Simulation summary

We ran r²SCAN on LiMg6 [P63/m] and found that its formation energy is -0.02 eV atom⁻¹. When Ho4HfIr5 [P4/mmm] is calculated with r²SCAN, the formation energy is -0.98 eV atom⁻¹. When Nd2Co3Al9 [Cmcm] is calculated with GGA-PBEsol, the formation energy is -0.53 eV atom⁻¹. When monoclinic Ba₃Al₃N₅ [C2/c] is calculated with r²SCAN, the formation energy is -1.20 eV atom⁻¹.